Computed values

Q: What does r2SCAN+rVV10 give for a single Nb atom adsorbed on W(110)?
A: The d(ad–W), shortest, most stable site is 2.53 Å, the height above the topmost atom of the clean surface at the most stable adsorption site is 1.93 Å, the Bader charge at the most stable site is 0.40 e and the abs(μ<sub>spin</sub>) on the adatom (Hirshfeld, lowest site) is 0.00 μB.

Task: estimate the harmonic transition-state theory on optB88-vdW//rev-vdW-DF2 result for the splitting of adsorbed O<sub>2</sub> into 2 oxygen adatoms on the (211) surface of rhodium precovered with 1.7 ethylcyclopentadienyl ligands per square nanometer (1.78 nm² cell) (remark: the same calculation in rev-vdW-DF2 missed its lab check on clean surfaces' barriers; it may split as it lands).
Answer: log10(k<sub>f</sub>/s⁻¹) at 200 °C 11.8, log10(k<sub>f</sub>/s⁻¹) at 300 °C 12.0 and log10(k<sub>f</sub>/s⁻¹) at 400 °C 12.2

Task: estimate the r²SCAN result for a pair made of Nb replacing Hf and S replacing O in monoclinic hafnia in P2<sub>1</sub>/c (in its lowest form at each charge) (remark: the supercell may bias an open shell's anisotropy; not checked against measurements).
Answer: lowest principal value of the elastic dipole tensor for q = -1, E<sub>F</sub> = E<sub>VBM</sub> (positive = expansive) -1.2 eV, middle of the three eigenvalues of the elastic dipole P, charge state q = -1, Fermi level pinned at the VBM, P > 0 for expansion 9.5 eV and largest principal elastic dipole component, q = -1, Fermi level referenced to and set at the VBM (positive sign for lattice dilation) 21.6 eV

Task: estimate the rev-vdW-DF2//r2SCAN+rVV10 result for the reaction O-Fe(C5H5)* + H2 → O-FeH* + CpH (co-reactant's ligand exchange; following O-H* + FeCp2 → O-Fe(C5H5)* + CpH; the grafted Fe is bonded to one O and one OH of the surface) on α-cristobalite SiO<sub>2</sub>(101) with single silanols (one OH per surface Si) at 4.9 per nm² (1.63 nm² cell) (remark: r2SCAN+rVV10 missed its lab check on barriers).
Answer: ΔE‡ (from the adsorbed state) 1.01 eV, apparent barrier referenced to separated reactants 1.00 eV, reverse activation barrier measured from the adsorbed final state 0.75 eV and energetic span δE, max(E<sub>j</sub> − E<sub>i</sub>) with state j after state i, desorption included 1.28 eV

Task: estimate the r²SCAN result for F_i at the core of the undissociated screw dislocation in silicon carbide in F-43m (Burgers vector 1/2⟨110⟩, line along ⟨110⟩, core structure: glide set, reconstructed with a double period, one defect per 12.3 Å of line).
Answer: nearest-neighbour distance of F in the bulk, charge state +1 1.52 Å and Löwdin atomic charge on F in the bulk (q = +1) -0.26 e

Task: estimate the r2SCAN+rVV10 with HSE06 band edges result for Sc replacing Mo in α-molybdenum ditelluride (remark: such peaks were too low in GaN; this method missed its lab check on levels).
Answer: luminescence peak if a centre of charge 0 captures an electron radiatively 0.67 eV

Q: What does LAK on r2SCAN geometries give for heavily doped AlSb (F-43m) with 3.12% substitution of Sb by C ([C] = 5.4×10²⁰ cm⁻³) (periodic array of neutral dopants, at the undoped r2SCAN+rVV10 lattice, no spin-orbit coupling) (remark: not checked against measurements)?
A: The shift of the valence band maximum on doping, referenced to the host atomic cores is 0.057 eV, the valence-band-edge spectral weight after doping is 95 % and the carbon character of the valence band edge is 0.9 %.

Task: estimate the r²SCAN result for a pair made of F replacing O and a vacancy on the Sn sublattice in alpha-stannous oxide in P4/nmm (charge -1, atom: F with 3 Sn at 2.27 to 2.34 Å and 4 O at 2.62 to 2.86 Å, part of the defect).
Answer: ground-state Bader charge of F -0.81 e

Task: estimate the rev-vdW-DF2 result for the reaction MoCp(CO)2(NO)* → MoCp(CO)2* + NO* on Mo(321) precovered with 1.8 (Cp) per nm² (1.67 nm² cell) (remark: this method missed its lab check on clean surfaces' barriers; the saddle has no imaginary mode on a rigid slab; the clean surface's value is doubtful).
Answer: change in apparent activation energy relative to the clean surface, both measured from the gas phase 1.13 eV

Task: estimate the RPBE//rev-vdW-DF2 result for the reaction Ru(EtCp)(dmpd)(g) + CH3OH(g) → Ru(s) + Hdmpd(g) + EtCpH(g) + HCHO(g) (EtCpH: 1-ethylcyclopentadiene, Hdmpd: 2,4-dimethyl-1,3-pentadiene, dmpd: 2,4-dimethylpentadienyl) (remark: this method missed its lab check, putting depositions too far uphill).
Answer: ΔE<sub>el</sub> for the reaction 0.14 eV, free energy of reaction, ΔG<sub>r</sub>, at 200 °C and a partial pressure of 1 bar for each gas -1.00 eV, free energy of reaction, ΔG<sub>r</sub>, at 300 °C and a partial pressure of 1 bar for each gas -1.21 eV and free energy of reaction, ΔG<sub>r</sub>, at 400 °C and a partial pressure of 1 bar for each gas -1.42 eV

Q: What does ωB97M-V//r2SCAN+rVV10 give for the reaction Mg* + 2 F* + 2 CH3COOH(g) → Mg vacancy + Mg(CH3COO)2(g) + 2 HF(g) at a top Mg atom (originally bonded to 5 F) on MgF<sub>2</sub> (110) (1.58 nm² cell) (remark: r2SCAN+rVV10 missed its lab check on which materials etch)?
A: The overall reaction energy per removed atom is 5.06 eV.

Q: What does harmonic transition-state theory on RPBE//rev-vdW-DF2 give for SiH<sub>3</sub>Cl* → SiH<sub>2</sub>Cl* + H* on I-precovered, Si-terminated Mo<sub>3</sub>Si(110) (5.9 I/nm²) (1.35 nm² cell) (remark: the layer rearranges into a higher form than its reference, and a lower one may exist; getting through the layer probably has a higher barrier)?
A: The log10 of the site-normalized backward rate constant in s⁻¹ at unit coverages, 300 °C is 13.1 and the log10 of the reactive sticking coefficient at 300 °C, neglecting site blocking by the layer is -17.3.